Relaxed structures from a DFT study of these cases:
- In on Si's site with added H near the interface of Si3N4 on Si(001)
- In on Si's site near the interface of Si3N4 on Si(001)

They can include metastable forms and reference structures, such as a clean host or a free molecule. Learned potentials proposed many of the starting structures, and made any amorphous part.

A periodic cell (H18InN72Si162, net moment 1 μB), relaxed in HSE06:
253
Lattice="11.5491 0 0 0 11.5491 0 0.5542 0.4135 28.1478" pbc="T T T"
N 6.87 3.529 0.036
Si 6.557 8.943 0.03
N 11.413 5.006 0.114
N 6.549 10.63 0.121
H 0.091 5.981 0.26
N 4.045 3.936 0.47
N 4.155 0.223 0.574
Si 9.708 0.452 0.8
Si 9.924 4.548 0.981
Si 9.715 8.472 0.962
Si 2.491 3.457 1.145
Si 5.646 3.796 1.213
Si 2.549 11.518 1.235
Si 2.819 7.718 1.34
Si 5.64 11.407 1.409
Si 5.211 7.828 1.548
Si 9.963 2.362 2.217
Si 2.129 5.652 2.339
Si 9.772 6.388 2.368
Si 5.886 5.802 2.503
Si 9.63 10.204 2.481
Si 5.99 1.91 2.574
Si 2.168 9.636 2.576
Si 2.269 1.802 2.705
Si 5.711 9.674 2.926
Si 8.033 2.155 3.721
Si 0.187 6.047 3.689
Si 0.2 2.143 3.784
Si 7.874 6.045 3.76
Si 0.101 9.881 3.758
Si 3.967 5.765 3.881
Si 7.82 9.848 3.943
Si 4.147 1.925 4.056
Si 3.839 9.733 4.221
Si 0.18 4.105 5.103
Si 7.926 4.075 5.107
Si 0.173 7.919 5.121
Si 0.163 0.219 5.187
Si 7.89 0.265 5.22
Si 7.845 7.882 5.221
Si 4.046 3.923 5.298
Si 3.949 7.692 5.307
Si 4.003 0.118 5.495
Si 9.824 4.055 6.505
Si 9.807 7.851 6.51
Si 9.806 0.171 6.59
Si 2.059 4.028 6.556
Si 6.02 4.028 6.554
Si 2.02 7.84 6.599
Si 5.929 7.832 6.586
Si 2.008 0.197 6.684
Si 6.013 0.179 6.681
Si 9.807 2.146 7.902
Si 2.05 5.93 7.95
Si 9.804 5.958 7.905
Si 9.807 9.743 7.914
Si 2.032 2.15 7.977
Si 5.976 2.142 7.972
Si 5.966 5.928 7.951
Si 5.972 9.744 7.963
Si 2.064 9.757 7.963
Si 7.908 2.142 9.307
Si 4.004 2.151 9.281
Si 11.676 2.151 9.336
Si 4.006 5.956 9.275
Si 7.891 5.952 9.293
Si 11.69 5.953 9.306
Si 7.9 9.704 9.307
Si 11.702 9.722 9.325
Si 4.017 9.758 9.291
Si 4.014 0.173 10.566
Si 7.924 11.694 10.551
Si 11.695 11.703 10.582
Si 3.988 4.068 10.665
Si 7.886 4.069 10.691
Si 11.683 4.088 10.696
Si 4.014 7.838 10.698
Si 7.87 7.807 10.74
Si 11.727 7.816 10.747
Si 5.983 11.704 11.844
Si 2.077 0.18 11.898
Si 2.066 4.123 12.036
Si 5.916 4.09 12.014
Si 9.8 11.662 11.961
Si 9.79 4.07 12.087
Si 2.124 7.831 12.13
Si 5.913 7.804 12.107
Si 9.796 7.777 12.109
Si 6.012 2.066 13.148
Si 2.029 2.119 13.184
Si 9.81 2.054 13.263
Si 2.082 9.87 13.327
Si 5.985 9.853 13.273
Si 9.801 9.754 13.356
Si 2.147 5.926 13.612
Si 5.869 5.887 13.58
Si 9.801 5.912 13.595
Si 7.856 2.006 14.524
Si 11.735 2.034 14.58
Si 4.058 10.049 14.573
Si 7.866 9.731 14.683
Si 11.718 9.782 14.713
In 4.021 2.287 14.752
Si 7.81 5.832 14.924
Si 11.764 5.925 14.988
Si 4.022 5.928 15.167
Si 7.856 11.716 15.926
Si 4.133 8.251 15.976
Si 11.669 11.737 16.006
Si 7.847 3.726 16.081
Si 11.731 3.792 16.099
Si 7.779 7.857 16.15
Si 11.851 7.983 16.247
Si 4.069 11.747 16.212
Si 3.98 3.91 16.719
H 9.62 9.802 17.124
Si 9.705 0.677 17.271
Si 9.798 3.152 17.28
Si 9.752 8.311 17.308
Si 2.367 8.695 17.404
Si 6.062 11.671 17.442
Si 2.011 11.794 17.417
Si 5.925 8.532 17.482
Si 6.155 3.224 17.674
Si 1.817 3.334 17.761
N 6.168 10.109 18.225
N 2.095 10.252 18.27
N 6.287 1.551 18.476
N 1.638 1.652 18.485
N 2.775 7.448 18.559
N 5.654 7.361 18.736
H 6.357 6.628 18.774
N 9.809 3.992 18.874
H 11.593 7.207 18.898
H 6.928 10.054 18.912
N 6.662 4.339 18.966
N 1.329 4.541 18.965
Si 4.179 6.842 19.421
N 11.14 9.884 19.447
Si 9.943 11.15 19.392
N 4.022 5.111 19.463
Si 1.362 7.346 19.549
Si 9.833 8.712 19.62
Si 8.236 4.067 19.683
Si 11.33 4.247 19.77
Si 1.247 10.155 19.805
Si 0.794 1.371 20.049
N 8.765 10.075 20.122
N 10.684 0.87 20.208
Si 6.425 1.701 20.232
Si 5.381 4.312 20.207
Si 2.471 4.909 20.28
H 10.064 1.649 20.395
N 7.836 2.626 20.627
N 1.641 8.742 20.563
N 5.117 2.717 20.719
N 0.508 2.924 20.663
N 1.747 6.347 20.831
N 1.601 11.543 20.814
H 4.009 10.254 20.891
N 9.309 7.765 20.995
H 6.146 8.684 21.043
N 8.405 5.051 21.095
N 4.161 7.184 21.194
N 10.955 5.063 21.279
N 6.001 0.576 21.518
Si 2.585 7.733 21.541
H 6.528 5.8 21.619
Si 8.366 9.223 21.603
N 5.789 5.114 21.681
Si 9.604 6.153 21.694
N 6.641 9.239 21.738
N 3.095 4.385 21.823
N 4.002 10.41 21.898
Si 8.316 3.592 22.002
Si 11.255 3.485 22.05
Si 4.894 1.801 22.168
Si 4.288 5.711 22.217
Si 2.662 11.483 22.236
Si 5.715 10.585 22.299
N 3.18 1.584 22.369
N 9.794 2.77 22.386
H 11.605 8.737 22.477
Si 2.512 3.114 22.841
H 11.024 11.582 22.812
N 11.315 7.959 23.056
N 2.417 8.083 23.127
N 0.83 3.05 23.222
N 8.981 9.546 23.233
N 9.286 6.424 23.424
N 8.011 3.809 23.712
N 5.447 2.032 23.826
Si 9.824 8.088 23.829
N 2.098 10.848 23.808
N 10.893 11.536 23.82
N 8.23 0.947 23.873
Si 9.118 2.414 23.91
N 4.223 5.949 23.924
Si 1.113 7.431 23.945
N 6.065 10.822 24.01
N 1.37 5.792 24.114
Si 9.234 11.082 24.186
H 4.426 7.929 24.258
Si 2.668 9.26 24.32
N 3.086 3.526 24.384
Si 6.595 0.881 24.452
H 0.612 5.277 24.55
Si 8.399 5.327 24.484
N 4.3 8.834 24.7
Si 11.997 2.75 24.845
Si 2.837 5.2 24.756
Si 0.802 11.548 24.776
N 7.046 6.29 24.898
Si 5.495 5.637 25.025
N 10.291 2.522 25.075
Si 4.47 2.79 25.076
N 1.405 8.447 25.329
Si 5.565 9.771 25.291
N 1.3 1.488 25.538
N 10.101 8.404 25.552
N 5.235 4.137 25.795
N 11.956 4.086 25.912
N 8.807 10.834 25.859
N 9.124 4.891 26.017
N 11.888 10.724 26.148
N 6.579 1.005 26.194
N 3.93 1.722 26.317
Si 10.315 3.728 26.256
N 6.986 8.834 26.285
Si 11.66 9.049 26.257
Si 6.773 7.068 26.45
Si 8.821 9.223 26.354
N 2.82 5.335 26.498
N 4.762 10.572 26.533
N 5.197 6.513 26.573
Si 2.314 1.713 26.943
Si 5.044 0.627 27.004
H 4.039 10.036 26.988
Si 8.001 11.932 27.036
Si 4.445 5.057 27.076
Si 1.427 4.566 27.169
H 10.255 3.248 27.638
Si 8.587 5.083 27.683
N 7.791 6.581 27.7
Si 11.995 11.079 27.825
N 9.03 1.319 27.908
N 2.072 3.175 27.943
N 11.598 9.257 28.023
N 2.035 11.883 27.999
H 7.763 2.976 28.126
H 8.387 7.313 28.074
H 2.991 8.316 28.059
N 8.84 8.996 28.062

A periodic cell (H18InN72Si162, charge -1), relaxed in HSE06:
253
Lattice="11.5491 0 0 0 11.5491 0 0.5542 0.4135 28.1478" pbc="T T T"
N 6.87 3.529 0.034
Si 6.556 8.943 0.029
N 11.411 5.006 0.11
N 6.549 10.63 0.118
H 0.099 5.976 0.27
N 4.046 3.935 0.467
N 4.156 0.224 0.57
Si 9.707 0.452 0.8
Si 9.924 4.548 0.982
Si 9.714 8.472 0.962
Si 2.491 3.458 1.144
Si 5.646 3.796 1.213
Si 2.55 11.519 1.234
Si 2.822 7.722 1.339
Si 5.642 11.408 1.407
Si 5.214 7.83 1.549
Si 9.963 2.362 2.219
Si 2.132 5.655 2.338
Si 9.774 6.388 2.367
Si 5.888 5.803 2.504
Si 9.632 10.204 2.479
Si 5.991 1.911 2.574
Si 2.174 9.64 2.575
Si 2.271 1.803 2.704
Si 5.715 9.677 2.925
Si 8.034 2.157 3.724
Si 0.191 6.05 3.689
Si 0.202 2.146 3.785
Si 7.875 6.046 3.762
Si 0.107 9.886 3.757
Si 3.969 5.767 3.881
Si 7.823 9.85 3.945
Si 4.148 1.927 4.057
Si 3.843 9.736 4.221
Si 0.185 4.108 5.104
Si 7.929 4.077 5.112
Si 0.18 7.924 5.119
Si 0.168 0.221 5.19
Si 7.894 0.267 5.224
Si 7.848 7.884 5.222
Si 4.049 3.926 5.301
Si 3.952 7.696 5.307
Si 4.008 0.121 5.497
Si 9.829 4.059 6.508
Si 9.814 7.856 6.506
Si 9.812 0.174 6.594
Si 2.063 4.03 6.561
Si 6.022 4.03 6.559
Si 2.025 7.843 6.602
Si 5.931 7.835 6.588
Si 2.013 0.199 6.689
Si 6.016 0.182 6.687
Si 9.814 2.15 7.905
Si 9.816 5.968 7.901
Si 9.809 9.743 7.916
Si 5.98 2.146 7.979
Si 2.038 2.152 7.985
Si 2.056 5.934 7.955
Si 5.97 5.934 7.955
Si 5.974 9.746 7.969
Si 2.069 9.759 7.968
Si 4.01 2.153 9.293
Si 7.917 2.15 9.31
Si 11.682 2.151 9.343
Si 11.698 5.949 9.313
Si 4.01 5.953 9.286
Si 7.906 5.966 9.284
Si 7.902 9.715 9.312
Si 11.704 9.722 9.326
Si 4.021 9.766 9.303
Si 4.018 0.178 10.587
Si 7.915 0.155 10.56
Si 11.696 11.697 10.586
Si 4.001 4.068 10.682
Si 7.903 4.093 10.679
Si 11.702 4.085 10.71
Si 4.017 7.84 10.705
Si 7.872 7.815 10.742
Si 11.732 7.814 10.75
Si 2.069 0.18 11.907
Si 5.987 0.196 11.868
Si 5.953 4.101 12.001
Si 9.799 11.668 11.959
Si 2.081 4.089 12.061
Si 9.8 4.069 12.083
Si 2.126 7.822 12.139
Si 5.916 7.82 12.117
Si 9.798 7.781 12.112
Si 2.038 2.088 13.235
Si 6.001 2.115 13.181
Si 9.809 2.056 13.27
Si 2.081 9.864 13.33
Si 5.974 9.877 13.277
Si 9.797 9.759 13.357
Si 2.157 5.91 13.617
Si 5.873 5.891 13.575
Si 9.805 5.91 13.595
Si 7.868 2.017 14.504
Si 11.717 2.022 14.569
Si 4.049 10.049 14.588
In 4.04 2.269 14.749
Si 7.861 9.743 14.681
Si 11.714 9.782 14.715
Si 7.812 5.835 14.923
Si 11.769 5.916 14.989
Si 4.031 5.921 15.177
Si 7.837 11.731 15.922
Si 4.128 8.242 15.97
Si 11.667 11.735 16.016
Si 7.85 3.724 16.076
Si 11.736 3.777 16.097
Si 7.772 7.864 16.145
Si 11.851 7.978 16.245
Si 4.032 11.754 16.212
Si 3.994 3.903 16.693
H 9.621 9.8 17.135
Si 9.692 0.675 17.265
Si 9.799 3.15 17.276
Si 9.747 8.307 17.301
Si 2.366 8.694 17.406
Si 6.035 11.679 17.421
Si 2.013 11.776 17.418
Si 5.915 8.54 17.477
Si 6.149 3.232 17.663
Si 1.832 3.326 17.751
N 6.155 10.117 18.217
N 2.085 10.237 18.288
N 1.642 1.644 18.49
N 6.277 1.556 18.471
N 2.771 7.448 18.568
N 5.653 7.371 18.742
H 6.349 6.632 18.764
N 9.812 3.989 18.876
H 11.587 7.198 18.903
H 6.927 10.066 18.89
N 6.665 4.342 18.966
N 1.334 4.534 18.965
Si 4.179 6.846 19.421
Si 9.934 11.149 19.385
N 4.025 5.116 19.473
N 11.128 9.88 19.457
Si 1.357 7.342 19.552
Si 9.824 8.708 19.615
Si 8.237 4.064 19.677
Si 11.334 4.243 19.764
Si 1.235 10.147 19.809
Si 0.791 1.366 20.04
N 8.755 10.071 20.12
N 10.679 0.865 20.207
Si 6.42 1.701 20.218
Si 5.386 4.315 20.203
Si 2.473 4.906 20.276
H 10.061 1.651 20.37
N 7.833 2.623 20.625
N 1.624 8.734 20.576
N 5.117 2.721 20.72
N 0.504 2.918 20.662
N 1.745 6.341 20.834
N 1.59 11.537 20.82
H 4 10.241 20.892
N 9.306 7.763 20.998
H 6.148 8.694 21.029
N 8.403 5.047 21.094
N 4.159 7.185 21.199
N 10.955 5.06 21.278
N 5.997 0.576 21.514
Si 2.58 7.727 21.541
H 6.525 5.805 21.62
Si 8.362 9.222 21.598
N 5.79 5.114 21.684
Si 9.602 6.149 21.689
N 6.636 9.236 21.739
N 3.092 4.383 21.825
N 3.997 10.408 21.898
Si 11.253 3.481 22.045
Si 8.312 3.589 21.997
Si 4.893 1.802 22.162
Si 4.286 5.71 22.212
Si 2.657 11.482 22.23
Si 5.711 10.586 22.291
N 3.179 1.581 22.369
N 9.791 2.769 22.387
H 11.603 8.714 22.451
Si 2.509 3.112 22.837
H 11.024 11.578 22.809
N 11.315 7.959 23.059
N 2.416 8.079 23.13
N 0.827 3.048 23.221
N 8.977 9.544 23.232
N 9.285 6.422 23.423
N 8.008 3.807 23.711
N 5.445 2.031 23.824
Si 9.822 8.087 23.824
N 2.097 10.847 23.808
N 10.891 11.534 23.817
N 8.229 0.946 23.872
Si 9.116 2.413 23.907
N 4.221 5.946 23.923
Si 1.111 7.431 23.947
N 6.062 10.822 24.006
N 1.367 5.791 24.117
Si 9.232 11.08 24.182
H 4.425 7.93 24.255
Si 2.666 9.259 24.318
Si 6.592 0.88 24.447
N 3.082 3.523 24.383
H 0.609 5.275 24.549
Si 8.398 5.324 24.48
N 4.298 8.832 24.701
Si 11.995 2.748 24.842
Si 2.836 5.198 24.753
Si 0.8 11.546 24.774
N 7.044 6.286 24.897
Si 5.493 5.635 25.021
N 10.289 2.519 25.074
Si 4.468 2.788 25.072
N 1.405 8.446 25.331
Si 5.563 9.771 25.287
N 1.298 1.487 25.537
N 10.099 8.402 25.55
N 5.234 4.135 25.793
N 11.954 4.082 25.912
N 8.806 10.832 25.857
N 9.123 4.889 26.015
N 11.886 10.724 26.147
N 6.579 1.005 26.191
N 3.93 1.72 26.314
Si 10.313 3.725 26.255
N 6.985 8.832 26.282
Si 11.658 9.048 26.256
Si 6.771 7.066 26.447
Si 8.82 9.222 26.352
N 2.819 5.332 26.496
N 4.763 10.572 26.53
N 5.196 6.511 26.571
Si 2.313 1.711 26.941
Si 5.044 0.627 27.002
H 4.041 10.034 26.987
Si 8.001 11.931 27.033
Si 4.445 5.055 27.073
Si 1.426 4.564 27.168
H 10.253 3.245 27.636
Si 8.588 5.082 27.681
N 7.791 6.58 27.695
Si 11.994 11.08 27.824
N 9.031 1.318 27.904
N 2.073 3.174 27.941
N 11.597 9.257 28.021
N 2.035 11.882 27.997
H 7.763 2.976 28.126
H 8.384 7.312 28.073
H 2.997 8.321 28.057
N 8.839 8.995 28.059

A periodic cell (H19InN72Si162, charge -2), relaxed in r2SCAN:
254
Lattice="11.5491 0 0 0 11.5491 0 0.5542 0.4135 28.1478" pbc="T T T"
N 6.863 3.535 0.025
Si 6.565 8.953 0.043
N 11.402 5.032 0.087
N 6.565 10.641 0.123
H 0.119 5.99 0.28
N 4.04 3.933 0.463
N 4.163 0.231 0.572
Si 9.716 0.465 0.794
Si 9.925 4.565 0.98
Si 9.719 8.473 0.974
Si 2.483 3.464 1.143
Si 5.642 3.803 1.211
Si 2.555 11.524 1.237
Si 2.816 7.734 1.315
Si 5.651 11.421 1.411
Si 5.209 7.84 1.538
Si 9.97 2.379 2.213
Si 2.129 5.672 2.332
Si 9.771 6.399 2.371
Si 5.884 5.815 2.498
Si 9.631 10.217 2.475
Si 5.994 1.927 2.572
Si 2.17 9.645 2.567
Si 2.272 1.814 2.7
Si 5.714 9.685 2.921
Si 8.035 2.18 3.715
Si 0.192 6.07 3.687
Si 0.208 2.168 3.776
Si 7.87 6.062 3.758
Si 0.107 9.903 3.75
Si 3.967 5.784 3.88
Si 7.821 9.867 3.94
Si 4.149 1.946 4.051
Si 3.842 9.748 4.215
Si 0.189 4.127 5.099
Si 7.928 4.096 5.107
Si 0.18 7.944 5.116
Si 0.175 0.245 5.174
Si 7.889 0.291 5.208
Si 7.846 7.902 5.218
Si 4.049 3.943 5.298
Si 3.952 7.714 5.309
Si 4.007 0.138 5.486
Si 9.832 4.081 6.498
Si 9.813 7.88 6.5
Si 9.813 0.208 6.56
Si 2.064 4.052 6.56
Si 6.022 4.052 6.557
Si 2.024 7.866 6.602
Si 5.932 7.856 6.589
Si 2.015 0.224 6.678
Si 6.014 0.208 6.676
Si 9.815 2.168 7.889
Si 9.818 5.989 7.892
Si 9.813 9.792 7.876
Si 2.04 2.172 7.982
Si 5.979 2.166 7.977
Si 2.058 5.956 7.955
Si 5.971 5.955 7.954
Si 2.07 9.789 7.96
Si 5.976 9.776 7.961
Si 4.01 2.183 9.295
Si 7.923 2.17 9.299
Si 11.678 2.169 9.332
Si 4.012 5.982 9.288
Si 7.911 5.987 9.278
Si 11.696 5.97 9.308
Si 4.022 9.803 9.294
Si 7.923 9.763 9.278
Si 11.69 9.766 9.297
Si 4.019 0.21 10.592
Si 7.914 0.182 10.561
Si 11.698 0.174 10.587
Si 4.002 4.096 10.688
Si 7.904 4.106 10.67
Si 11.7 4.098 10.7
Si 4.022 7.885 10.693
Si 7.901 7.869 10.692
Si 11.716 7.864 10.708
Si 2.071 0.225 11.918
Si 5.988 0.246 11.879
Si 5.963 4.148 11.995
Si 9.801 11.689 11.961
Si 2.071 4.133 12.054
Si 9.801 4.082 12.081
Si 9.803 7.798 12.097
Si 2.092 7.902 12.086
Si 5.966 7.912 12.051
Si 2.043 2.132 13.246
Si 5.993 2.161 13.197
Si 9.809 2.072 13.281
Si 2.09 9.902 13.334
Si 5.97 9.922 13.279
Si 9.8 9.77 13.351
Si 2.12 6.013 13.523
Si 5.918 6.017 13.466
Si 9.809 5.923 13.596
H 4.071 4.381 14.189
Si 7.864 2.024 14.512
Si 11.722 2.033 14.58
Si 4.052 10.018 14.621
Si 7.862 9.749 14.673
Si 11.717 9.785 14.712
In 4.036 2.251 14.795
Si 4.04 5.761 14.929
Si 7.797 5.848 14.889
Si 11.786 5.927 14.968
Si 4.122 8.152 15.942
Si 7.837 11.727 15.926
Si 11.665 11.731 16.018
Si 7.822 3.735 16.08
Si 11.77 3.785 16.112
Si 7.76 7.859 16.131
Si 11.86 7.974 16.243
Si 4.031 11.719 16.249
Si 3.985 3.801 16.816
H 9.612 9.774 17.157
Si 9.691 0.683 17.272
Si 9.798 3.171 17.261
Si 9.741 8.279 17.29
Si 2.394 8.675 17.401
Si 6.045 11.639 17.444
Si 1.999 11.742 17.44
Si 5.894 8.514 17.461
Si 6.132 3.176 17.694
Si 1.851 3.261 17.801
N 6.156 10.077 18.236
N 2.076 10.208 18.313
N 6.337 1.493 18.505
N 1.582 1.583 18.53
N 2.779 7.434 18.583
H 6.35 6.588 18.731
N 5.67 7.346 18.747
N 9.811 3.985 18.885
H 11.589 7.168 18.923
H 6.937 10.013 18.901
N 6.675 4.314 18.979
N 1.334 4.502 18.989
Si 4.192 6.832 19.42
Si 9.905 11.141 19.399
N 4.032 5.106 19.489
N 11.106 9.873 19.475
Si 1.36 7.324 19.56
Si 9.808 8.689 19.604
Si 8.242 4.046 19.69
Si 11.331 4.225 19.775
Si 1.217 10.124 19.823
Si 0.742 1.329 20.075
N 8.721 10.049 20.116
Si 6.441 1.66 20.236
Si 5.39 4.288 20.2
N 10.627 0.829 20.286
Si 2.477 4.889 20.281
H 10.01 1.62 20.437
N 1.608 8.716 20.597
N 7.841 2.601 20.652
N 5.126 2.69 20.719
N 0.475 2.889 20.679
N 1.754 6.325 20.845
H 3.995 10.22 20.89
N 1.559 11.508 20.856
N 9.302 7.747 21.002
H 6.137 8.665 21.035
N 8.402 5.035 21.109
N 4.169 7.177 21.209
N 10.959 5.054 21.291
N 6.002 0.546 21.535
Si 2.585 7.714 21.548
H 6.523 5.783 21.619
Si 8.349 9.201 21.597
N 5.793 5.085 21.693
Si 9.603 6.136 21.691
N 3.092 4.363 21.834
N 6.622 9.197 21.758
N 3.989 10.383 21.899
Si 8.3 3.581 22.016
Si 11.248 3.475 22.059
Si 4.89 1.783 22.161
Si 4.293 5.697 22.214
Si 2.649 11.46 22.238
Si 5.703 10.557 22.299
N 3.176 1.56 22.379
N 9.786 2.779 22.419
H 11.602 8.711 22.436
Si 2.508 3.094 22.844
H 11.03 11.567 22.802
N 11.317 7.972 23.068
N 2.423 8.068 23.139
N 0.824 3.031 23.233
N 8.967 9.534 23.236
N 9.295 6.411 23.431
N 7.987 3.801 23.735
N 5.444 2.026 23.825
Si 9.822 8.081 23.83
N 2.108 10.829 23.829
N 10.898 11.52 23.814
N 8.225 0.936 23.868
Si 9.103 2.41 23.927
N 4.222 5.94 23.925
Si 1.111 7.425 23.946
N 6.055 10.811 24.013
N 1.36 5.782 24.101
Si 9.234 11.073 24.176
H 4.441 7.916 24.254
Si 2.675 9.239 24.333
Si 6.589 0.872 24.443
N 3.083 3.519 24.387
H 0.594 5.262 24.517
Si 8.397 5.322 24.486
Si 2.829 5.195 24.745
N 4.307 8.811 24.717
Si 11.982 2.733 24.849
Si 0.804 11.531 24.777
N 7.047 6.296 24.896
Si 5.499 5.634 25.02
N 10.276 2.496 25.099
Si 4.472 2.791 25.071
N 1.411 8.422 25.348
Si 5.563 9.763 25.296
N 1.295 1.477 25.541
N 10.102 8.39 25.56
N 5.244 4.133 25.797
N 11.948 4.076 25.908
N 8.817 10.832 25.858
N 9.124 4.886 26.021
N 6.582 1.004 26.19
N 11.888 10.709 26.151
N 3.93 1.725 26.317
Si 10.31 3.719 26.263
N 6.989 8.836 26.287
Si 11.667 9.031 26.27
Si 6.772 7.072 26.449
Si 8.825 9.22 26.356
N 2.817 5.336 26.489
N 4.758 10.573 26.534
N 5.197 6.515 26.576
Si 2.311 1.714 26.94
Si 5.044 0.632 27.002
H 4.044 10.035 27.006
Si 8.009 11.937 27.028
Si 4.444 5.06 27.071
Si 1.42 4.574 27.159
H 10.271 3.267 27.651
Si 8.59 5.087 27.686
N 7.796 6.585 27.695
Si 12.002 11.077 27.827
N 9.04 1.334 27.893
N 2.061 3.179 27.936
H 2.991 8.335 28.031
N 11.608 9.248 28.036
N 2.044 11.881 27.995
H 7.755 2.981 28.115
H 8.387 7.316 28.08
N 8.846 9.001 28.066
